At the r2SCAN+rVV10 level, Ge-doped polar orthorhombic Hf0.5Zr0.5O2 (Pca2₁) with Ge on 6.25% of cation sites ((001) film, -3% biaxial strain, Hf15Zr15Ge2O64 SQS cell, homogeneous polarization switching via Pbcm with O crossing the cation planes) (remark: not checked against measurements) shows a switching barrier of 116.0 meV per formula unit, an energy of the reversed state relative to the start, with the dopants left in place of 4.5 meV per formula unit and a spontaneous polarization (half the charge switched along c) of 72.3 μC/cm². According to LDA, polar orthorhombic (Pca21) HfO2 with Ce on 6.25% of the cation sites ((111) film at -2% biaxial strain, one quasi-random Hf30Ce2O64 cell, lowest unconstrained path found for polarization reversal in 32 formula units) (remark: not checked against measurements) has a switching barrier of 34.2 meV per formula unit. At the LDA level, Al0.67Sc0.33N (wurtzite), Ge content 12.5% of cation sites, compensating cation vacancies 4.17% of cation sites (zero pressure, single Al24Sc16Ge6N48 SQS realization, uniform (no nucleation or domain walls) switching through the layered hexagonal structure) (remark: not checked against measurements) shows a switching barrier of 71.4 meV per formula unit, an energy of the reversed state relative to the start, with the dopants left in place of -1.1 meV per formula unit and a spontaneous polarization (half the charge switched along c) of 106.4 μC/cm². According to HSE06 on r2SCAN+rVV10 geometries, polar orthorhombic (Pca21) HfO2 with La on 12.5% of the cation sites and Nb on 12.5% of the cation sites (stress-free, one quasi-random Hf24La4Nb4O64 cell, uniform polarization reversal with the polar and spacer layers swapping roles) (remark: not checked against measurements) has a switching barrier of 12.0 meV per formula unit. According to PBEsol, polar orthorhombic (Pca21) ZrO2 ((111) film at +1% biaxial strain, uniform polarization reversal through the tetragonal structure) (remark: not checked against measurements) has a switching barrier of 38.2 meV per formula unit and a spontaneous polarization (half the charge switched along c) of 51.9 μC/cm². At the LDA level, w-AlN:B with B at 25% of cation sites, filling adjacent (0001) cation layers successively (stress-free Al36B12N48 supercell, coherent polarization reversal via the layered hexagonal structure) (remark: not checked against measurements) shows a switching barrier of 509.1 meV per formula unit and an energy of the reversed state relative to the start, with the dopants left in place of -0.1 meV per formula unit. According to PBEsol, polar orthorhombic (space group No. 29) HfO2 with Al on 6.25% of cation sites, compensating V_O on 1.56% and uncompensated V_O on 1.56% of O sites (stress-free cell, one SQS of composition Hf30Al2O62, uniform +P to -P reversal, polar ↔ spacer layers) (remark: not checked against measurements) has a switching barrier of 70.2 meV per formula unit, an energy of the reversed state relative to the start, with the dopants left in place of 42.5 meV per formula unit and a spontaneous polarization (half the charge switched along c) of 46.8 μC/cm². At the r2SCAN+rVV10 level, Mg-doped wurtzite ZnO with Mg on 75% of cation sites (unstressed, one Mg36Zn12O48 SQS, +P to −P along the lowest unconstrained path located, 48 f.u. switched) (remark: not checked against measurements; the path passes a structure below both polar states; its saddle is one of uniform reversal) shows a switching barrier of 11.7 meV per formula unit.